Simulation summary

* Rh2NiCuAl6 in Amm2: PET-OMat-S (machine-learned potential) lowest q = 0 optical phonon frequency ν_opt (minus sign if imaginary) -48.82 cm-1